According to ωB97M-V/SMD//B3LYP-D4, the aqueous cleavage of the Si-N bond of SiH(OH)2-NHSiH3 (a cluster model of silicon nitride) by OH⁻ (3 further explicit waters, etchant at 1 mol/L, an alternative to the lowest path found, associative path) (remark: this method missed its lab check; ωB97M-V's Si-N barriers are far below those from measured etch rates) has a Gibbs energy barrier at 25 °C (largest rise from the reactants or any minimum reached first) of 49.7 kJ/mol.
At the ωB97M-V/SMD//B3LYP-D4 level, the aqueous cleavage of the Si-O bond of SiH2(OH)-OSiH3 (a cluster model of hydrogen silsesquioxane) by H3PO4 (3 further explicit waters, etchant at 1 mol/L, an alternative to the lowest path found, associative path) (remark: this method missed its lab check) shows a Gibbs energy barrier at 25 °C (largest rise from the reactants or any minimum reached first) of 76.1 kJ/mol.
According to LC-ωPBE-D3(BJ)/SMD//B3LYP-D4, the aqueous cleavage of the Si-O bond of Si(OH)3-OGa(OH)2(H2O) (a cluster model of a silicate of Ga) by HF2⁻ (3 further explicit waters, etchant at 1 mol/L, an alternative to the lowest path found, associative path) (remark: this method missed its lab check; the metal has fewer neighbors than in many solids, so may react far more easily than its film; the metal may hold too few waters; forms with a further bridge, which can be much lower, were left out) has a Gibbs energy barrier at 25 °C (largest rise from the reactants or any minimum reached first) of 50.7 kJ/mol.
At the r²SCAN-D4/SMD//B3LYP-D4 level, the aqueous cleavage of the Si-N bond of SiF3-NHSiH3 (a cluster model of silicon nitride) by water (helped by HF) (3 further explicit waters, etchant at 1 mol/L, associative path) (remark: this method missed its lab check; another path, with a much lower barrier, may be taken instead; rough, as its top isn't a saddle; ωB97M-V's Si-N barriers are far below those from measured etch rates) shows a Gibbs energy barrier at 25 °C (largest rise from the reactants or any minimum reached first) of 26.9 kJ/mol and a log10 of the Eyring rate per bond in s⁻¹ (25 °C, 1 mol/L of etchant) of 8.1.
According to PBE0-D3(BJ)/SMD//B3LYP-D4, acid hydrolysis of the Si–N bond in the SiCN cluster model Si(OH)3-NHCH3 by aqueous H3O⁺ (3 additional explicit water molecules, 1 M etchant, associative pathway, not the lowest path found) (remark: this method missed its lab check; ωB97M-V's Si-N barriers are far below those from measured etch rates) has a Gibbs energy barrier at 25 °C (largest rise from the reactants or any minimum reached first) of 41.0 kJ/mol.
According to r²SCAN-D4/SMD//B3LYP-D4, the aqueous cleavage of the Si-O bond of Si(OH)2-O in the ring Si(OH)2O(Si(OH)2O) (a cluster model of strained SiO2) by HF with H3O⁺ (3 further explicit waters, etchant at 1 mol/L, its parts already together, associative path) (remark: this method missed its lab check) has a Gibbs energy barrier at 25 °C (largest rise from the reactants or any minimum reached first) of 28.7 kJ/mol and a log10 of the Eyring rate per bond in s⁻¹ (25 °C, 1 mol/L of preassociated etchant) of 7.8.
According to LC-ωPBE-D3(BJ)/SMD//B3LYP-D4, the aqueous cleavage of the Zn-O bond of Zn(OH)(H2O)2-OZn(OH)(H2O)2 (a cluster model of an oxide of In, Ga, Zn or Sn, such as IGZO or ITO) by H2O2 (keeping its O-O bond) (pathway with the entering group first bound to the metal, at 1 M etchant with 3 more explicit waters) (remark: this method missed its lab check; the metal has fewer neighbors than in many solids, so may react far more easily than its film; the metal may hold too few waters; ωB97M-V's barriers on metals are below measured ones; forms with a further bridge, which can be much lower, were left out) has a Gibbs energy barrier at 25 °C (largest rise from the reactants or any minimum reached first) of 32.8 kJ/mol and a log10 of the Eyring rate per bond in s⁻¹ (25 °C, 1 mol/L of etchant) of 7.1.
According to r²SCAN-D4/SMD//B3LYP-D4, HF-mediated Ge–O bond breaking with H3O⁺ participation in the oxidized-SiGe model compound GeF3-OSiH3 in water (1 M pre-complexed etchant, +3 explicit H2O, associative route, alternative to the lowest route found) (remark: this method missed its lab check; rough, as a constrained structure stands in for a saddle; the vibrations don't confirm a saddle) has a Gibbs energy barrier at 25 °C (largest rise from the reactants or any minimum reached first) of 40.0 kJ/mol.